First-principles data

With B2GP-PLYP-D3(BJ)//ωB97X-D3(BJ), we obtain for gaseous WCl2 (name: tungsten dichloride) (remark: the singlet is spin-contaminated, so the true gap may differ much; a ground state's spin is unsure) an electronic energy of the singlet relative to the quintet of 0.42 eV.
Calculations on gaseous Nb(SH)2⁻ (quintet, anion of: bis(sulfanyl)niobium) with PBE0-D3(BJ)//ωB97X-D3(BJ) (remark: the singlet is spin-contaminated, so the true gap may differ much; a ground state's spin is unsure) yield an electronic energy of the singlet relative to the quintet of 0.62 eV.
Calculations on gaseous RuMeF2⁺ (quintet, cation of: difluoro(methyl)ruthenium) with B2GP-PLYP-D3(BJ)//ωB97X-D3(BJ) (remark: the singlet is spin-contaminated, so the true gap may differ much; a ground state's spin is unsure) yield an electronic energy of the singlet relative to the quintet of 0.53 eV.
With ωB97M-V//ωB97X-D3(BJ), we obtain for gaseous CoS⁺ (quintet, cation of: cobalt monosulfide) (remark: the singlet is spin-contaminated, so the true gap may differ much) an electronic energy of the singlet relative to the quintet of 0.52 eV.
Calculations on gaseous RuCp⁻ (quintet, anion of: (cyclopentadienyl)ruthenium) with r2SCAN-D4//ωB97X-D3(BJ) (remark: the singlet is spin-contaminated, so the true gap may differ much; a ground state's spin is unsure) yield an electronic energy of the singlet relative to the quintet of 0.30 eV.
With ωB97M-V//ωB97X-D3(BJ), we obtain for gaseous W(CO)(N2) (name: carbonyl(dinitrogen)tungsten) (remark: the singlet is spin-contaminated, so the true gap may differ much; a ground state's spin is unsure) an electronic energy of the singlet relative to the quintet of 0.38 eV.
Calculations on gaseous RuMeCl (name: chloro(methyl)ruthenium) with r2SCAN-D4//ωB97X-D3(BJ) (remark: the singlet is spin-contaminated, so the true gap may differ much; a ground state's spin is unsure) yield an electronic energy of the singlet relative to the quintet of 0.52 eV.
Calculations on gaseous W(NO)⁺ (quintet, cation of: nitrosyltungsten) with r2SCAN-D4//ωB97X-D3(BJ) (remark: the singlet is spin-contaminated, so the true gap may differ much; a ground state's spin is unsure) yield an electronic energy of the singlet relative to the quintet of 0.31 eV.